DFT results

Formula	Case	Method	Remark	Result
zincblende Al0.83Sc0.17N with 4.17% In cation substitution	zero stress, one Al38Sc8In2N48 special quasirandom structure (SQS)	HSE06 on r2SCAN+rVV10 geometries	this method missed its lab check	calculated band gap (counting any defect levels) 4.26 eV
scandium and niobium co-doped HfO2, monoclinic P21/c polymorph, 6.25% and 6.25% of cation sites respectively	zero stress, one Hf28Sc2Nb2O64 special quasirandom structure (SQS)	r2SCAN+rVV10	not checked against measurements	calculated band gap (counting any defect levels) 3.49 eV
Hf0.5Zr0.5O2 in the monoclinic P21/c phase with cation-site fractions of 6.25% Gd and 3.12% Ge and a compensating O-site vacancy fraction of 1.56%	zero stress, one Zr15Hf14Gd2GeO63 special quasirandom structure (SQS)	HSE06 on r2SCAN+rVV10 geometries	not checked against measurements; 4f levels left out	calculated band gap (counting any defect levels) 5.32 eV
anatase TiO2 with 2 Mg for Ti and 4 Ta for Ti in 12 formula units	lowest arrangement found, stress-free, space group P-1	r2SCAN+rVV10	not checked against measurements	calculated band gap 3.05 eV
polar orthorhombic ZrO2 (space group 29) with cation-site Al at 6.25% and compensating O vacancies on 1.56% of the O sublattice	(001) layer biaxially strained by 0%, one Zr30Al2O63 quasirandom cell, no configurational averaging	HSE06 on r2SCAN+rVV10 geometries	not checked against measurements	calculated band gap (counting any defect levels) 5.15 eV
monoclinic (P21/c) Hf0.5Zr0.5O2 with Sc on 6.25% of the cation sites and F on 3.12% of the anion sites	stress-free, one quasi-random Hf15Zr15Sc2O62F2 cell	r2SCAN+rVV10	not checked against measurements	calculated band gap (counting any defect levels) 4.33 eV
polar orthorhombic Hf0.5Zr0.5O2 (space group 29) with cation-site La at 18.8% and compensating O vacancies on 4.69% of the O sublattice	zero stress, one Hf13Zr13La6O61 special quasirandom structure (SQS)	r2SCAN+rVV10	not checked against measurements; the polar phase is strongly distorted	calculated band gap (counting any defect levels) 4.07 eV
P21/c monoclinic phase of ZrO2 with Si dopants occupying 18.8% of cation sites	zero stress, one Zr26Si6O64 special quasirandom structure (SQS)	hybrid DFT (HSE06)	not checked against measurements; a more distorted form of the stress-free monoclinic phase is lower	calculated band gap (counting any defect levels) 4.95 eV